Computed values

Formula & Symmetry & Functional & Real permittivity ε′ at 633 nm & Imaginary part of the relative permittivity at 633 nm \\
\hline
Al11PtLa & C2/m & DFT (r2SCAN) & -27 & 29 \\
Au2Ba3Sb2 & C2/m & r2SCAN+rVV10 & 7.0 & 8.0 \\
Ag3NiLa2 & Pmm2 & DFT (r2SCAN) & -5.1 & 13 \\
CuPd9Zr2 & P4/mmm & DFT (r2SCAN) & 18 & 35 \\
CuPd2Si4 & R-3m & DFT (r2SCAN) & -3.1 & 17 \\
ZnRh5Sc6 & Immm & DFT (r2SCAN) & -4.8 & 8.9 \\
Cu4CaSi2 & Cmmm & DFT (r2SCAN) & -6.7 & 9.5 \\
RuMoZr2 & P4/mmm & DFT (r2SCAN) & -2.5 & 21 \\
Ga3InCa & Pmn2_1 & DFT (r2SCAN) & -8.0 & 38 \\
Y3Ag2Ga9 & Immm & DFT (r2SCAN) & 2.4 & 27 \\
Zn2NiLa5 & Pbam & DFT (r2SCAN) & -5.9 & 21 \\
TaVGe & Pnma & DFT (r2SCAN) & 1.8 & 20 \\
Hg2K2Br5 & C2/m & r2SCAN+rVV10 & 0.92 & 0.07 \\
ZrPd6Au & P4/mmm & DFT (r2SCAN) & 7.8 & 27 \\
Sc3NiPd2Al3 & P-62m & DFT (r2SCAN) & -1.2 & 19 \\
MnCrVNb & F-43m & DFT (r2SCAN) & 7.3 & 29 \\
Ta2GaC & R3m & DFT (r2SCAN) & 2.3 & 19 \\
CaPtGaSn & Cmc21 & DFT (r2SCAN) & -1.4 & 16 \\
HfCoAl3 & Pnma & DFT (r2SCAN) & 3.3 & 18 \\
Ba2SrPd4Sb3 & P-4m2 & r2SCAN+rVV10 & 1.6 & 9.8 \\
BiHfSc & I4/mmm & DFT (r2SCAN) & 1.0 & 14 \\
Ga3YLa & Cmcm & DFT (r2SCAN) & 0.01 & 16 \\
CuPtLaCa & Amm2 & DFT (r2SCAN) & -1.8 & 12 \\
ZnRhRuTi & F-43m & DFT (r2SCAN) & 7.0 & 21 \\
Bi2Pd9Hf & P4/mmm & DFT (r2SCAN) & 2.6 & 33 \\
Ru6CaP4 & P-6m2 & DFT (r2SCAN) & 3.8 & 20 \\
Sn2Ni2Y & I4/mmm & DFT (r2SCAN) & 3.7 & 9.1 \\
Zn6Pd5Mg & Immm & DFT (r2SCAN) & -11 & 7.4 \\
EuLaH5 & I4_1md & DFT (r2SCAN) & 5.4 & 2.2 \\
RhPdSe4 & P2/m & r2SCAN+rVV10 & 0.00 & 25 \\
GaAl11 & P6/mmm & DFT (r2SCAN) & -61 & 15 \\
ScZrAuIn & P4mm & DFT (r2SCAN) & 0.00 & 14 \\